DFT results

tetragonal Ge$_{2}$Si$_{5}$C in No. 82, (100) face, 13.2 Å film
functional: PET-OMat-S (machine-learned potential)
E$_{surf}$: 1.38 J/m²